Simulation summary

[r2SCAN ΔSCF on r2SCAN+rVV10 geometries] TiN(111), with a full layer of O in the places of the next N, and H on one O in three, C atom (in C5H14AlO; bonded to 3 H and Al; one of 2 alike) of reacted AlMe2(OiPr) (turned into C5H14AlO (with H from the slab, on O)), coverage 1.08 per nm² (remark: not checked against measurements; an idealized termination; other products may be lower): initial-state part of the C 1s shift (relative to C bonded to 3 H and Al in gaseous AlMe2(OiPr), after adding the adsorbate-free surface's work function) = -0.36 eV
[r2SCAN ΔSCF on r2SCAN+rVV10 geometries] Ru(0001)-p(2×2)-O (θ = 1/4, hcp sites), C atom (in C8H13Pt; bonded to 3 H and C) of the adsorbed product of the step Pt(MeCp)Me3 → Pt(MeCp)Me2* + Me*, at a coverage of 0.99/nm² (remark: not checked against measurements; the product may have lower forms): initial-state part of the C 1s shift (relative to C bonded to 3 H and C in gaseous Pt(MeCp)Me3, after adding the adsorbate-free surface's work function) = 1.48 eV
[r2SCAN ΔSCF] monoclinic gallium(III) oxide, C_O defect, charge +4, on the O site with 3 Ga at 1.84 to 1.94 Å, atom: C with 3 O at 1.28 to 1.30 Å, part of the defect (remark: such values missed their lab check): C 1s BE shift due to initial-state effects, relative to the C_i defect at q = +4 = -0.34 eV
[r2SCAN ΔSCF on r2SCAN+rVV10 geometries] HfO2(-111) (monoclinic, hydroxylated, 2.3 terminal OH nm⁻² + 2.3 bridging OH nm⁻²), C atom (bonded to H and 3 F) of intact adsorbed CHF3, at a coverage of 0.76/nm² (remark: not checked against measurements): initial-state part of the C 1s shift (relative to C bonded to H and 3 F in gaseous CHF3) = 0.12 eV